bare W(110), reaction benzotriazole → C6H5N3* (with its ring open), 1.13 nm² cell
functional: r2SCAN+rVV10
N-N distance at the transition state, for a bond that the reaction breaks: 1.84 Å
minimum possible magnitude of the transition state's imaginary frequency: 451 cm⁻¹
zero-point correction to the activation energy measured from the separated reactants: -0.18 eV